| Formula | Symmetry | Functional | Result |
|---|---|---|---|
| ZrTi₂NbN₄ | P4/mmm | SevenNet-0 (machine-learned potential) | elastic constant C44 70.28 GPa; isotropic Poisson ratio (VRH) 0.324; isotropic aggregate V_P 8.251 km s⁻¹; aggregate shear-wave velocity V_S 4.211 km s⁻¹; θ_D from elastic constants 636.1 K |
| NaLi2MoF6 | R-3 | MACE-MPA-0 (machine-learned potential) | elastic constant C44 21.24 GPa; isotropic Poisson ratio (VRH) 0.290; isotropic aggregate V_P 5.092 km s⁻¹; aggregate shear-wave velocity V_S 2.767 km s⁻¹; θ_D from elastic constants 391.1 K |
| Mg3Pt2ZnGa3 | P-62m | PET-MAD-S 1.6 (machine-learned potential) | elastic constant C44 49.53 GPa; isotropic Poisson ratio (VRH) 0.263; isotropic aggregate V_P 4.317 km s⁻¹; aggregate shear-wave velocity V_S 2.447 km s⁻¹; θ_D from elastic constants 320.1 K |
| Zr₂In₂N | R-3m | MACE-MPA-0 (machine-learned potential) | elastic constant C44 31.21 GPa; isotropic Poisson ratio (VRH) 0.317; isotropic aggregate V_P 4.808 km s⁻¹; aggregate shear-wave velocity V_S 2.487 km s⁻¹; θ_D from elastic constants 308.7 K |
| MgHf₂C | P6₃/mmc | PET-MAD-S 1.6 (machine-learned potential) | elastic constant C44 37.49 GPa; isotropic Poisson ratio (VRH) 0.224 |
| Ca₂AgCuAs₂ | P-6m2 | DFT (PBEsol) | elastic constant C44 33.15 GPa; isotropic Poisson ratio (VRH) 0.253; isotropic aggregate V_P 4.631 km s⁻¹; aggregate shear-wave velocity V_S 2.663 km s⁻¹; θ_D from elastic constants 321.5 K |
| Al₃PAs₂ | I-4m2 | GFN1-xTB (tight binding) | elastic constant C44 41.19 GPa; isotropic Poisson ratio (VRH) 0.301; empirical Vickers hardness estimate 4.720 GPa; isotropic aggregate V_P 5.716 km s⁻¹; aggregate shear-wave velocity V_S 3.047 km s⁻¹; θ_D from elastic constants 364.4 K |
| HfTiNbSn | P4mm | MACE-MPA-0 (machine-learned potential) | elastic constant C44 61.70 GPa; isotropic Poisson ratio (VRH) 0.350; isotropic aggregate V_P 4.403 km s⁻¹; aggregate shear-wave velocity V_S 2.114 km s⁻¹; θ_D from elastic constants 262.3 K |
| BaPtGa₃ | I4mm | SevenNet-l3i5 (machine-learned potential) | elastic constant C44 17.59 GPa; isotropic Poisson ratio (VRH) 0.371; isotropic aggregate V_P 3.112 km s⁻¹; aggregate shear-wave velocity V_S 1.407 km s⁻¹; θ_D from elastic constants 166.7 K |
| Mg₂Ga₂S₃Te₂ | P-3m1 | MACE-MPA-0+D3(BJ) (machine-learned potential) | elastic constant C44 9.02 GPa; isotropic Poisson ratio (VRH) 0.305 |
| KIrS2 | P-3m1 | PET-OMat-S (machine-learned potential) | elastic constant C44 28.36 GPa; isotropic Poisson ratio (VRH) 0.258; isotropic aggregate V_P 4.549 km s⁻¹; aggregate shear-wave velocity V_S 2.598 km s⁻¹; θ_D from elastic constants 312.7 K |
| Co4As4SeS3 | R3 | PBE0-1/3 | elastic constant C44 136.0 GPa; Γ-point frequency of the computational cell's topmost phonon branch 420.6 1/cm; isotropic Poisson ratio (VRH) 0.151; isotropic aggregate V_P 6.697 km s⁻¹; aggregate shear-wave velocity V_S 4.294 km s⁻¹; θ_D from elastic constants 575.1 K |
| AgPdSn | R-3m | PET-OMAD-S (machine-learned potential) | elastic constant C44 12.47 GPa; isotropic Poisson ratio (VRH) 0.397; isotropic aggregate V_P 3.380 km s⁻¹; aggregate shear-wave velocity V_S 1.399 km s⁻¹; θ_D from elastic constants 174.3 K |
| Ta₄Cu₃ | P6/mmm | PET-MAD-S 1.6 (machine-learned potential) | elastic constant C44 93.24 GPa; isotropic Poisson ratio (VRH) 0.250; isotropic aggregate V_P 4.702 km s⁻¹; aggregate shear-wave velocity V_S 2.715 km s⁻¹; θ_D from elastic constants 362.5 K |
| GeSi2C2Sn | P3m1 | PET-MAD-S 1.6 (machine-learned potential) | elastic constant C44 77.43 GPa; isotropic Poisson ratio (VRH) 0.242; empirical Vickers hardness estimate 11.73 GPa; isotropic aggregate V_P 6.859 km s⁻¹; aggregate shear-wave velocity V_S 4.002 km s⁻¹; θ_D from elastic constants 530.1 K |
| PrNiSi | P4/nmm | SevenNet-0 (machine-learned potential) | elastic constant C44 4.26 GPa; isotropic Poisson ratio (VRH) 0.393 |